Computed values

We ran r²SCAN on the (100) surface of Nb2TiMoC4 (space group I-4m2) (6.6 Å slab) and found that its work function Φ is 3.67 eV.
When a free-standing 2D crystal of BiRhBr6 (space group C2) (1-layer) is calculated with r2SCAN+rVV10, the calculated minimum direct band gap is 1.885 eV.
We ran r2SCAN+SOC on a neutral N vacancy in Zr4N (space group Pm-3m) (40-atom cell, N-rich) and found that its formation energy E_f is 4.22 eV.
We ran PET-OMAD-S (machine-learned potential) on ScTi3As2 (space group I4mm) and found that its volume is 16.4 Å³/atom.